DFT results

Calculations on the Nb$_{\mathrm{C}}$ defect in 4H-silicon carbide (4H structure, Nb displaced from the quasi-cubic C site on relaxation, defect charge +2, 1 unpaired spin, no electron-phonon scattering, defect density 1e20 cm^-3, orientationally averaged) with HSE06 (partly with r2SCAN force constants) + T-matrix and Boltzmann transport (remark: the same calculation in r2SCAN missed its lab check on dopants that give free carriers; the defect's scattering is probably a little low; leaves out scattering by the defect's spin or reorientation; from a small supercell, whose images affect the defect strongly) yield a lattice thermal conductivity κ$_{L}$ at 200 K of 226 W/m·K, a lattice thermal conductivity κ$_{L}$ at 400 K of 106 W/m·K and a lattice thermal conductivity κ$_{L}$ at 600 K of 75.4 W/m·K.